pristine Au(111), ordered monolayer of the phosphonic acid C18H39O3P (R-PO(OH)2 → RPO3* + H2, R = octadecyl), 4.58 molecules per nm², 1 per cell
functional: r2SCAN+rVV10 on rev-vdW-DF2 geometries
remark: this kind of calculation missed its lab check; such changes were mostly too negative; without the herringbone reconstruction
change in work function on coating: 0.28 eV